DFT results

According to r²SCAN, P substituting for N (P_N) (site 3 of 4) in InScY6N8 (P2/m) (on 1 of 16 sublattice sites) has a ΔE_sub of 1.9 eV.

According to r²SCAN, Au substituting for Pd (Au_Pd) in Ga2CuPdBa (Cmme) (on 1 of 6 sublattice sites) has a ΔE_sub of 0.4 eV.

At the HSE06 level, O substituting for N (O_N) (site 3 of 3) in NbHf5N6 (P-6m2) (on 1 of 24 sublattice sites) shows a ΔE_sub of -1.0 eV.

According to r2SCAN+D3(BJ), Br substituting for Cl (Br_Cl) in Y2H2ClI3 (P3m1) (on 1 of 4 sublattice sites) has a ΔE_sub of 0.4 eV.

At the PBEsol level, Bi substituting for Te (Bi_Te) (3-fold site) in VCr4Te8 (P-3m1) (on 1 of 16 sublattice sites) shows a ΔE_sub of 1.1 eV.

According to HSE06, W substituting for Ag in phi-AgIn2 (I4/mcm) (1 in 8) (remark: doubtful: it includes the strain energy of another functional's geometry) has a ΔE_sub of 2.7 eV.

According to LDA, Bi substituting for Si (Bi_Si) in WSi (P4/nmm) (on 1 of 16 sublattice sites) (remark: doubtful: it includes the strain energy of another functional's geometry) has a ΔE_sub of 4.1 eV.

At the LDA level, Ga substituting for Zn (Ga_Zn) (next to 3 S and 1 Te) in Zn2Cd2S3Te (Pm) (on 1 of 8 sublattice sites) shows a ΔE_sub of 1.0 eV.

At the HSE06 level, B substituting for C (site 2 of 2) in HfNb2Ti3C6 (C2/m) (1 in 18) (remark: doubtful: it includes the strain energy of another functional's geometry) shows a ΔE_sub of 0.6 eV.

According to r2SCAN+SOC, Ti substituting for Si (Ti_Si) (10-fold site) in pentaniobium trisilicide (Fmmm) (on 1 of 12 sublattice sites) (remark: doubtful: it includes the strain energy of another functional's geometry) has a ΔE_sub of 2.9 eV.

At the PET-MAD-S 1.6 (machine-learned potential) level, B substituting for Al (B_Al) in AlGa2InSb4 (I-42m) (on 1 of 5 sublattice sites) shows a ΔE_sub of 1.8 eV.

According to PET-OMat-S (machine-learned potential), Zr substituting for Lu (Zr_Lu) (site 2 of 3) in lutetium(III) telluride (R-3) (on 1 of 12 sublattice sites) has a ΔE_sub of 1.5 eV.

According to r2SCAN+rVV10, Pd substituting for Ni (Pd_Ni) in NiTi2 (Fd-3m) (on 1 of 8 sublattice sites) has a ΔE_sub of -0.2 eV.

According to r²SCAN, Zn substituting for Ge (Zn_Ge) in Mo4VGeSi2 (C2/c) (on 1 of 4 sublattice sites) has a ΔE_sub of -0.1 eV.

According to r2SCAN+D4, Cu substituting for Zn (Cu_Zn) (site 1 of 2) in Zn3Cd2O5 (Imm2) (on 1 of 9 sublattice sites) (remark: doubtful: it includes the strain energy of another functional's geometry) has a ΔE_sub of 2.6 eV.

According to r²SCAN, N substituting for Se (site 2 of 3) in TiMo3S5Se3 (Cm) (1 in 6) (remark: doubtful: it includes the strain energy of another functional's geometry) has a ΔE_sub of 1.4 eV.

According to MACE-MPA-0 (machine-learned potential), Mo substituting for Hf (Mo_Hf) in MnHf (Fd-3m) (on 1 of 12 sublattice sites) has a ΔE_sub of 0.5 eV.

At the HSE06 level, Zr substituting for Ti (Zr_Ti) in RuMo2Ti2 (I4/mmm) (on 1 of 10 sublattice sites) shows a ΔE_sub of 0.5 eV.

According to r²SCAN, Ag substituting for In (Ag_In) in InIr2W (P4/mmm) (on 1 of 8 sublattice sites) has a ΔE_sub of 0.1 eV.

At the PBEsol level, B substituting for Si (B_Si) (site 3 of 6) in GeSi3 (P3m1) (on 1 of 24 sublattice sites) shows a ΔE_sub of 0.7 eV.

According to r²SCAN, Ba substituting for K (Ba_K) in ScLiK2Cl6 (I4/m) (on 1 of 10 sublattice sites) has a ΔE_sub of -0.6 eV.

According to r²SCAN, Y substituting for Sr in Sr2Cu3InSn4 (C222) (1 in 6) has a ΔE_sub of 0.3 eV.

According to r²SCAN, Mn substituting for Ag (Mn_Ag) (2-fold site) in silver antimony sulfide (P-1) (on 1 of 8 sublattice sites) has a ΔE_sub of -0.4 eV.

According to MACE-MPA-0 (machine-learned potential), Sb substituting for Hg (Sb_Hg) in HgCu2SiSe2Te2 (Fmm2) (on 1 of 4 sublattice sites) has a ΔE_sub of 0.8 eV.